First-principles data

amorphous HfO2 surface with an OH density of 6.7 nm⁻², reaction [C4H9S]* + LaCp3 → C5H5* + [C4H9S]La(C5H5)2* (LaCp3 = tris(cyclopentadienyl)lanthanum) at a full inhibitor layer of butanethiol (bound by BuSH + OH* → C4H9S* + H2O; 3.3 per nm²), surface cell area 1.19 nm²
functional: r²SCAN+rVV10
remark: not checked against measurements; an unconfirmed saddle; one patch of a glass that a learned potential made
apparent barrier (transition state vs. separated reactants): 0.02 eV
activation barrier from the adsorbed state: 1.21 eV

clean TiN(100) surface, tricarbonyl(1,3-cyclohexadiene)ruthenium adsorbed on a full inhibitor layer of aniline (bound by aniline → C6H6N* + ½ H2; 4.5 per nm²), surface cell area 1.78 nm²
functional: r²SCAN+rVV10
remark: not checked against measurements
adsorption energy for molecular (undissociated) adsorption, negative if favorable: -0.51 eV